the gas-phase dissociative ionization e⁻ + Ta(NEt)Cl3 → Ta(NEt)Cl2⁺ + Cl + 2 e⁻
functional: ωB97M-V//ωB97X-D3(BJ)
remark: not checked against measurements
thermochemical threshold at 0 K: 12.68 eV

clean Mo(110), reaction Mo(PhEt)2 → C16H19Mo* + H* (by C-H scission; Mo(PhEt)2 = bis(ethylbenzene)molybdenum) at a full inhibitor layer of ethanol (bound by EtOH → C2H5O* + ½ H2; 5.9 per nm²), 1.54 nm² slab cell, gas phase at 10 Pa
functional: transition-state theory on rev-vdW-DF2//r2SCAN+rVV10
remark: not checked against measurements; an unconfirmed saddle; with estimated vibrations
Arrhenius activation energy E_a with the adsorbed state as initial state, T = 250 °C: 0.99 eV
common logarithm of the forward reaction rate coefficient (per second, from the adsorbed state) at 250 °C: 2.9
log10 of the back-reaction rate constant in s⁻¹ at 250 °C: 3.9
log10 of the reaction probability per surface collision at 250 °C: -12.5

CuAu-I ordered In0.5Ga0.5As, Mg_i diffusion, an ordered alloy, path: the lowest for long-range travel within one plane, charge +2
functional: GGA-PBEsol
remark: a rival form or path lies close; not checked against measurements
migration volume ΔV_m = ∂E_m/∂P: 3.1 Å3
rate of change of the diffusion barrier with equibiaxial tensile strain in the (001) plane: -17 meV/%
smallest (signed) strain coefficient of the migration barrier over all orientations, uniaxial tension along tetragonal [100]: -15 meV/%
max. dE_m/dε over orientations (uniaxial stress ∥ [100], tetragonal cell, tensile ε > 0): 0 meV/%

SiCl3OC(CH3)(CHC(CH3)(O))* → SiCl2OC(CH3)(CHC(CH3)(O))* + Cl* on the Si-terminated PtSi(011) surface (b < a < c)
functional: harmonic transition-state theory on rev-vdW-DF2
remark: this method missed its lab check on barriers; a lower, chelated state may have been missed
200 °C forward rate constant, log10(k/s⁻¹): 3.2
300 °C forward rate constant, log10(k/s⁻¹): 4.8
400 °C forward rate constant, log10(k/s⁻¹): 5.9

InGaZnO4 (space group P2/m), Se on O's site, with its cations ordered, on the O site with 1 Ga + 3 In neighbours at a mean 2.15 Å, net spin 1 μB at charge +1 and 0 μB at charge 0, in a metastable form at charge +1
functional: HSE
remark: one charge is never the lowest (negative U); such values missed their lab check
0 K emission peak width (FWHM) for capture of a CBM electron by the +1 charge state: 0.47 eV

Ti substituting for Al at the Σ5 (310)[001] symmetric tilt grain boundary in L12 Al3Sc, substituting for Al 1.9 Å from the boundary plane, one solute atom per 1.06 nm²
functional: r²SCAN
remark: not checked against measurements
E_seg relative to a substitutional site in bulk Al3Sc (negative if bound): -0.42 eV

amorphous In-Ga-Zn-O (In:Ga:Zn = 1:3:6), O atom (bonded to 1 Ga and 2 Zn; to 1 Ga and 3 Zn without the defect; 3.70 Å from the defect) at an O vacancy holding two H (charge +2; as one H on metal and a hydroxyl; the missing O was bonded to 1 In, 1 Ga and 1 Zn; nearest metals Ga at 2.1 Å, Zn at 2.5 Å, In at 2.7 Å, Zn at 3.3 Å and Ga at 3.5 Å)
functional: HSE06 on r2SCAN geometries
remark: such values missed their lab check; a learned potential made the glass
oxygen-17 quadrupolar coupling C_Q: 4.46 MHz

intermetallic RuAl (space group Pm-3m), N_i diffusion, N2 pressure of 1 bar, dilute limit assumed, compound phases excluded
functional: r2SCAN+rVV10 + harmonic transition-state theory on rescaled r2SCAN geometries and vibrations
remark: not checked against measurements
log10 permeability in atoms/(m·s) at 100 °C: -14.2
log10 permeability in atoms/(m·s) at 400 °C: 0.2
log10 permeability in atoms/(m·s) at 800 °C: 7.0

dissociation of adsorbed Al(CH3CH(CH2)CH3) into adsorbed Al and adsorbed CH3CH(CH2)CH3 on the Al-terminated Al3Ti(110) surface
functional: harmonic transition-state theory on optB88-vdW//rev-vdW-DF2
remark: the same calculation in rev-vdW-DF2 missed its lab check on barriers
200 °C forward rate constant, log10(k/s⁻¹): 1.3
300 °C forward rate constant, log10(k/s⁻¹): 3.3
400 °C forward rate constant, log10(k/s⁻¹): 4.7
base-10 logarithm of the per-site reverse rate constant in s⁻¹ at 300 °C and unit coverages: 7.4

the gas-phase reaction GeF4(PMe3) → GeF4 + PMe3
functional: CCSD(T)//PBE0-D3(BJ)
remark: not checked against measurements
bond dissociation enthalpy at 298 K: 66.2 kJ/mol

HfO2 (Pca2₁) doped with Ce at 6.25% of the cation sublattice, (001) thin film, in-plane biaxial strain +2%, one Hf30Ce2O64 quasirandom supercell, homogeneous ferroelectric switching with the path passing through the tetragonal polymorph
functional: r²SCAN
remark: not checked against measurements; the tetragonal structure is no minimum here, so the path may pass by others
energy offset of the reversed-polarization state from the starting state, without dopant migration: 3.3 meV per formula unit
½ΔP on switching, c-axis component: 41.4 μC cm⁻²

4H-SiC(0001), with one H on each top Si atom, reaction Si-H* + MoO2Cl2 → Si-MoO2Cl* + HCl, 0.98 nm² cell, gas at 10 Pa
functional: transition-state theory on rev-vdW-DF2//r2SCAN+rVV10
remark: this method missed its lab check on sticking probabilities; a lower path may exist; on the hexagonally stacked one of this polytype's two terraces; with estimated vibrations
log10 of the site-normalized net reaction rate in s⁻¹ at 150 °C, with competing channels neglected: -28.8
log10 of the site-normalized net reaction rate in s⁻¹ at 250 °C, with competing channels neglected: -23.4
log10 of the site-normalized net reaction rate in s⁻¹ at 350 °C, with competing channels neglected: -19.7
log10 of the site-normalized net reaction rate in s⁻¹ at 450 °C, with competing channels neglected: -17.1

Ga–O cleavage of [Ga(OH)3-OSi(OH)3]⁻(aq) by HF2⁻(aq) (Ga silicate cluster model), 3 added explicit waters, c(etchant) = 1 mol/L, via initial addition of the new group to the metal
functional: r2SCAN-D4/SMD//B3LYP-D4
remark: this method missed its lab check; continuum solvation is poor at so high a charge; includes the metal's uptake of water; the metal may hold too few waters; forms with a further bridge, which can be much lower, were left out
ΔG(separated reactants → product complex) at 25 °C: -2.8 kJ/mol

clean Cu(111), Mg atom (in C5H5Mg; bonded to 5 C, and to 3 Cu of the surface) of reacted MgCp2 (split into C5H5Mg (on Cu) and C5H5 (on Cu)), adsorbed at a surface density of 1.14 × 10¹⁴ per cm²
functional: PBEsol ΔSCF on r2SCAN+rVV10 geometries
remark: not checked against measurements; other products may be lower
core-level Mg 2p3/2 binding-energy shift (relative to Mg bonded to 10 C in gaseous MgCp2, after adding the adsorbate-free surface's work function): -1.75 eV

wurtzite GaN doped with 33.3% Sc on the cation sites, with the dopants aligned in continuous columns along the c axis, unstressed, Ga32Sc16N48 simulation cell, collective (uniform) polarization switching through a layered hexagonal intermediate structure
functional: DFT-LDA
remark: not checked against measurements
activation barrier for ferroelectric switching: 192.3 meV per formula unit
energy offset of the reversed-polarization state from the starting state, without dopant migration: -0.1 meV per formula unit

hydroxylated monoclinic HfO2 (001) facet with 7.6 μ-OH groups per nm², Sn atom (in C6H18N3Sn; bonded to 3 N, and to 3 O of the surface) of the adsorbed product of the step O-H* + Sn(NMe2)4 → O-Sn(NMe2)3* + HNMe2, adsorbed at a surface density of 0.95 × 10¹⁴ per cm²
functional: HSE06 ΔSCF on r2SCAN+rVV10 geometries
remark: its lab check passed, but had no case like this; its calibration, in a metal, may not carry over; the product may have lower forms
tin 3d5/2 ionisation energy referred to the adsorbate-free surface's vacuum level after calibration against a single measured line: 491.21 eV

amorphous phase of AlN, reaction Al-N + HF → Al-F + H-N of one molecule with one Al-N bond, one reaction site selected for a low transition state, bond length 2.04 Å, 4 N on the attacked Al, 4 Al on the leaving N, angles to that bond at N of 87°, 114° and 116°
functional: PBE0-D3(BJ) on r2SCAN+rVV10 geometries
remark: a learned potential made the glass
calculated zone-center band gap of the bare supercell before adding the molecule: 4.21 eV

rhombohedral LaAlO3 (space group R-3c), vacancy of O next to interstitial H, charge +1, C2 symmetry, local vibrational mode: the 2nd highest of 3
functional: HSE06 at r2SCAN's lattice
remark: the H fills the vacancy
harmonic mode frequency ω (80-site supercell, Brillouin zone sampled at one point): 1040 cm⁻¹

F⁻ production by DEA to gas-phase HfF2(NH2) with HfF(NH2) as the neutral fragment
functional: B2GP-PLYP-D3(BJ)//ωB97X-D3(BJ)
remark: not checked against measurements; the spin-orbit correction may lower a closed shell slightly too much
thermochemical threshold at 0 K: 3.38 eV

beta-Ga2O3 (space group C2/m), O-site P, charge 0, spin 1/2, on the O site with 3 Ga at a mean 1.91 Å, about Cs symmetry, nucleus: Ga with 4 O at 1.84 to 1.87 Å, 3.06 Å from the atom with the most spin, mean of 2 alike
functional: PBEsol on HSE06 geometries
remark: this charge is never the stable one; the isotropic part lacks core polarization
isotropic hyperfine parameter a(⁶⁹Ga): -18.7 MHz
anisotropic part (A∥ − a_iso)/2 of the ⁶⁹Ga hyperfine interaction: 1.35 MHz

Ti(NMe2)4 adsorbed on bare NiAl(110), molecular adsorption, coverage 1.08 nm⁻²
functional: vdW-DF2
shortest bond length between an N atom of the adsorbate and an Al atom of the surface: 2.01 Å

undercoordinated Si atom with three O neighbours near the interface in model 2 of SiO2 on Si(001), 2.6 Å into the amorphous SiO2 from interface 1, total charge 0, reaction: among the atoms of Si• + HCl, a step that breaks H-Cl and Si-H and forms Si-H and Si-Cl
functional: r²SCAN
remark: one path at one site in one model; not checked against measurements
reaction energy: 0.51 eV

Kr + Ta system (two neutral atoms in free space), lowest potential curve found, separated-atom asymptote set to zero
functional: scalar-relativistic r2SCAN
remark: not checked against measurements; lacks spin-orbit coupling, which matters here
interatomic potential at 1.1 Å: 142.7 eV
interatomic potential at 1.2 Å: 94.74 eV
interatomic potential at 1.3 Å: 63.50 eV
interatomic potential at 1.4 Å: 43.02 eV
interatomic potential at 1.5 Å: 29.16 eV
interatomic potential at 1.6 Å: 19.82 eV

clean Si(001)-2×1, reaction Ge2H6(g) → Ge2H5* + H* (dissociative adsorption) at the two atoms of one dimer (bare Si and bare Si), 2.36 nm² cell
functional: r2SCAN+rVV10
remark: this method missed its lab check on barriers
barrier height referenced to the adsorbed state: 0.29 eV
energy of the transition state above the separated reactants: -0.42 eV
barrier for the reverse reaction: 2.36 eV
overall energy barrier (largest rise from any state to a later one): 0.29 eV

pristine β-Si3N4(0001), Al atom (bonded to 2 C and Cl, and to N of the surface) of intact adsorbed AlMe2Cl, adsorbed at a surface density of 0.67 × 10¹⁴ per cm²
functional: r2SCAN ΔSCF on r2SCAN+rVV10 geometries
remark: not checked against measurements; the surface is metastable, as it has a lower form; at best metastable, as a reacted form is lower
ΔE_B(Al 2p3/2) relative to gaseous Me2AlCl (reference Al bound to 2 C and Cl): 0.59 eV
initial-state part of the Al 2p3/2 shift (relative to Al bonded to 2 C and Cl in gaseous AlMe2Cl): 2.03 eV
final-state (screening) part of the Al 2p3/2 shift (relative to Al bonded to 2 C and Cl in gaseous AlMe2Cl): -1.44 eV

H3PO4-mediated Si–N bond scission in the SiCN model cluster Si(NH2)3-N(CH3)2 in water, 3 additional explicit water molecules, 1 M etchant, associative pathway, not the lowest path found
functional: ωB97M-V/C-PCM//B3LYP-D4
remark: this method missed its lab check; ωB97M-V's Si-N barriers are far below those from measured etch rates
Gibbs free energy of activation ΔG‡ at 25 °C for the greatest climb from the reactants or any previously reached minimum: 63.5 kJ/mol

intermetallic CaGa2 (space group P63/mmc), r2SCAN-optimized geometry
functional: LAK + Boltzmann transport with a constant mean free path
remark: the same calculation in r2SCAN missed its lab check; the mean Hall coefficient's sign depends on the scattering that is assumed
ordinary low-field Hall coefficient R_H for B ∥ a at 295 K (negative for electrons): 0.039 ×10⁻¹⁰ m³/C
R_H (ordinary, B → 0, B ∥ c, T = 295 K, negative if electron-like): -15.3 ×10⁻¹⁰ m³/C
orientationally averaged weak-field ordinary Hall coefficient at 295 K: -5.08 ×10⁻¹⁰ m³/C

amorphous phase of SiO2, one triplet O2 molecule, diffusion bottleneck in a single cell, Si8O8 ring, centred 2.06 Å from the closest atom of the pristine glass, closest O···O contact 2.56 Å
functional: r2SCAN on r2SCAN+rVV10 geometries
remark: not checked against measurements; a learned potential made the glass; the search can miss sites where the gas takes an electron or reacts
bottleneck energy of the easiest permeation path through the glass, relative to the permeant in vacuum: 0.84 eV
overall diffusion barrier along the optimal minimum-energy path (MEP) through the glass, referenced to the lowest-energy site: 0.97 eV

S substituting for one Nb atom at a depth of 0.7 Å in Si-terminated NbSi2(10-12), optimized geometry has S off its nominal site
functional: BEEF-vdW on rescaled rev-vdW-DF2 geometries
remark: the same calculation in rev-vdW-DF2 missed its lab check on pure metals
energy to replace one niobium atom with sulfur, using gaseous H2S minus H2 as the source and solid niobium as the sink: 1.02 eV
ΔE_seg (this site minus the equivalent site at 4.1 Å depth): -3.24 eV

gaseous GeCl3(O2CH), name: trichloro(formato)germane
functional: binary-encounter-Bethe (BEB) theory on Hartree-Fock orbitals with an ωB97M-V threshold
remark: not checked against measurements
σ_ion (total, electron impact, 100 eV): 15.2 Å²
σ_ion (total, electron impact, 200 eV): 12.3 Å²
σ_ion (total, electron impact, 500 eV): 7.30 Å²
σ_ion (total, electron impact, 1000 eV): 4.44 Å²

H2O/hexagonal La2O3(0001) (clean), molecular adsorption, coverage 0.83 nm⁻²
functional: RPBE-D3//r2SCAN+rVV10
electronic adsorption energy ΔE_ads, exothermic negative: -0.50 eV

gas-phase reaction BH2Br → BHBr + H
functional: PBE0-D3(BJ)
B-L bond length in the reactant (L = leaving ligand, bound through H): 1.188 Å
summed Wiberg-Mayer bond order to the departing ligand: 0.97
relaxed force constant of the dissociating bond: 390 N/m
q_Bader(LG), reactant (LG = leaving group): -0.62 e
electronic dissociation energy to unrelaxed fragments: 443 kJ/mol